HISS gives the O-site F dopant in a-InGaZnO4 (3 K/ps quench) (on O site, pre-defect bond distances to Zn/In/In = 1.99/2.03/2.05 Å) (remark: a learned potential made the glass; not checked against measurements; one site in one model) a Fermi level, counted upwards from the conduction band minimum, at which the ion takes two electrons and parts into a neutral O vacancy and a distant ion (charge +1) of 0.01 eV.